Computed values

[SCAN+rVV10] MoTiSe4 [C2/m]: N(E) within ~0.2 eV of EF = 0.575 states/eV per atom
[PBEsol] Fe4PtPdNi2 [Cmmm], under 10 GPa: N(E) within ~0.2 eV of EF = 0.599 states/eV per atom, electron spin polarization in an energy window around EF = -36.95 %, maximum local spin moment = 2.638 μB, MAE (positive for easy axis) = -0.069 meV atom⁻¹, MAE density (easy axis if positive) = -0.958 MJ/m³, element-resolved orbital moment for the most magnetic element = 0.048 μB
[LDA] B2 RuGa, +0.75% isotropic strain within the (001) plane: N(E) within ~0.2 eV of EF = 0.901 states/eV per atom, average band velocity magnitude at EF = 4.825 10⁵ m/s
[r2SCAN+SOC] PtPd4Cu3 [Pmmm]: N(E) within ~0.2 eV of EF = 0.774 states/eV per atom